DFT results

(100)-oriented BaMgAg surface (space group P4/nmm), 11.7 Å thick film by PBEsol => surface energy γ 0.58 J/m^2
(100)-oriented TaPd surface (space group P4/nmm), 6.6 Å thick film by CHGNet 0.3.0 (machine-learned potential) => surface energy γ 1.76 J/m^2